We ran RPBE on Cl diffusion along the Σ27 (115)[1-10] symmetric tilt grain boundary in fcc Cu (remark: the same calculation in r2SCAN missed its lab check) and found that its segregation energy from its most stable site in bulk Cu (negative if bound) is -0.45 eV. When lateral F transport along the coincidence interface of the (111) face of Cu with the Si-terminated (111) face of 3C-SiC (near-coincidence 13:9 cell, rotated through 13.9°, SiC layer under -1.4% and -1.4% in-plane strain) is calculated with RPBE (remark: the same calculation in r2SCAN missed its lab check; an idealized interface), the segregation energy from its most stable site in bulk Cu (negative if bound) is -2.25 eV.